Formula	Symmetry	Method	Magnitude of the Np spin magnetic moment with spin-orbit coupling [μB]
K4Pa3NpO12	Im-3m	DFT (r2SCAN)	1.71